Simulation summary

PdCaSiN [P4/nmm, tetragonal]
functional: DFT-PBEsol
remark: doubtful: the k-mesh, or the interpolation on it, may be too coarse
density of states within about 0.2 eV of the Fermi level: 0.166 states/eV per atom

NiRu2Mo [P-6m2, hexagonal], at 1.5 GPa
functional: HSEsol
density of states within about 0.2 eV of the Fermi level: 0.893 states/eV per atom
mean Fermi velocity: 3.967 10⁵ m/s

Sb3AlN3P [P3m1, trigonal], on the lattice of In3AlN3P
functional: DFT-r2SCAN
density of states within about 0.2 eV of the Fermi level: 0.333 states/eV per atom

AgPtNb6 [Pm-3, cubic]
functional: WC
density of states within about 0.2 eV of the Fermi level: 1.207 states/eV per atom

Mg2Hf2AsP3 [Pm], at 3 GPa
functional: DFT-PBEsol
density of states within about 0.2 eV of the Fermi level: 0.184 states/eV per atom

In2Ga2AsBi3 [Pmm2, orthorhombic]
functional: N12
density of states within about 0.2 eV of the Fermi level: 0.134 states/eV per atom

LaN [P63/mmc], on the lattice of YN
functional: DFT (LDA)
density of states within about 0.2 eV of the Fermi level: 0.304 states/eV per atom
mean Fermi velocity: 4.091 10⁵ m/s

Al3LiY3Ge2 [P-62m, hexagonal]
functional: HSE03
density of states within about 0.2 eV of the Fermi level: 0.342 states/eV per atom

V3Se2 [I4/mmm, tetragonal], on the lattice of V3S2
functional: DFT-HSE06
density of states within about 0.2 eV of the Fermi level: 0.437 states/eV per atom

TeS3 [R-3c, rhombohedral]
functional: optB88-vdW
density of states within about 0.2 eV of the Fermi level: 0.582 states/eV per atom

Fe2MnSi [Fm-3m, cubic], +2.4% shear strain between [110] and [001]
functional: DFT-r2SCAN
density of states within about 0.2 eV of the Fermi level: 0.912 states/eV per atom
mean Fermi velocity: 1.544 10⁵ m/s
spin polarisation near the Fermi level: 99.31 %
largest spin moment on one atom: 2.837 μB
energy relative to the unstrained cell: 3.762 meV/atom
shear stress: 4.703 GPa

InAg2PdCo [P3m1, trigonal]
functional: DFT-r2SCAN
density of states within about 0.2 eV of the Fermi level: 0.495 states/eV per atom
spin polarisation near the Fermi level: -25.52 %
largest spin moment on one atom: 2.089 μB